Calculated properties

a Si vacancy near the interface of SiO2 on 4H-SiC(1-100), 2.8 Å into the 4H-SiC from interface 1, at a site bonded to 4 C by HSE (remark: one site in one model) => M_tot (spin) for charge state -3 1 μ_B, d(C–C), shortest across the vacancy in the -3 charge state 3.27 angstrom, largest Hirshfeld atomic magnetic moment, on C, in charge state -3 0.57 μ_B
cubic W [Im3̄m], Al_W-O_i pair, 108-site cell, d_pair = 4.78 Å, 1 host neighbor in common, CN(O–W) = 4 by r²SCAN (remark: not checked against measurements; the interaction reaches far, so further shells and periodic images may matter) => binding energy Eb (positive values indicate an attractive interaction) 0.266 eV